Computed values

Compound & Symmetry & Case & Functional & Relative coherence contribution to the lattice thermal conductivity at room temperature (BTE, HSE06, mass of one element modified) [%] & 4ph share of the total scattering rate of heat-carrying phonons at room temperature (HSE06 phonon BTE, mass substitution on one element) [%] & Λ_50% of κ_L accumulation (300 K, BTE, HSE06, one element's mass changed) [nm] & Lattice thermal conductivity along the a axis at room temperature from the Boltzmann transport equation using HSE06, with the mass of one element altered [W/mK] & BTE-calculated LTC along the b axis at room temperature using the HSE06 hybrid functional with one element assigned a different mass [W/mK] & Lattice thermal conductivity along the c axis at room temperature (BTE, HSE06) with the atomic mass of one element altered [W/mK] \\
\hline
BaPo & Fm-3m & temperature: 300, mass of: Ba, mass: 60.0 & Boltzmann equation in the hybrid HSE06, with Ba's mass set to 60 & 0.99 & 11.6 & 55.9 & 4.14 & 4.14 & 4.14 \\
CuZn2InSe4 & I-42m & temperature: 300, mass of: Se, mass: 32.1 & Boltzmann equation in the hybrid HSE06, with Se's mass set to 32.1 & 0.86 & 21.6 & 251.3 & 12.55 & 12.55 & 12.52 \\
Mg2InAsN4 & Pmn2_1 & temperature: 300, grain: 20, mass of: As, mass: 121.8 & Boltzmann equation in the hybrid HSE06, with As's mass set to 121.8 & 0.32 & 2.4 & 344.0 & 47.85 & 31.69 & 44.46 \\
double perovskite Ba2MgWO6 & - & temperature: 300, mass of: Mg, mass: 65.4 & Boltzmann equation in the hybrid HSE06, with Mg's mass set to 65.4 & 4.73 & 7.8 & 20.4 & 5.88 & 5.88 & 5.88 \\